Simulation summary

At the PBEsol level, ordered Sn0.6Ge0.4 [Cm, monoclinic] shows a lattice constant a of 10.81 Å, a lattice constant b of 5.351 Å, a lattice constant c of 8.421 Å and a β of the conventional cell of 105.3 °.
At the r²SCAN+D3(BJ) level, a sheet of CuO2 [R-3m] (1 layer) shows a density of states within about 0.2 eV of the Fermi level of 1.539 states/eV per atom.